Q: What does LDA give for H2Cd2O3 (P-3m1)?
A: The mean atomic volume is 10.4 A^3/atom.